First-principles data

With ωB97M-V/SMD//B3LYP-D4 with no outer waters, we obtain for aqueous-phase [Sb(H3SiO4)(OH)2] (trigonal pyramidal, singlet, ligand bound by 1 O, protonated at O ×3; ligand, in any protonation state: silicate) a partial charge on Sb from IAO population analysis of 1.68 e, a sum of IAO partial charges over the atoms of the H3SiO4 ligand of -0.69 e, a mean IAO charge of the hydroxo ligands of -0.49 e and a most positive H atomic charge (IAO) of 0.425 e.